First-principles data

BaGaLiP2 (100) [I-4m2, No. 119], slab thickness = 4.0 Å | PBEsol | VBM depth below vacuum 3.57 eV